Computed values

compound; symmetry; system; theory; theoretical band-gap energy [eV]
cubic Ge2ZrTiO6; Fm-3m; -; DFT-HSE06; 2.84
tetragonal SrAl2ZrO6; I-42m; at a pressure of 5 GPa; HSE06@PBE; 4.72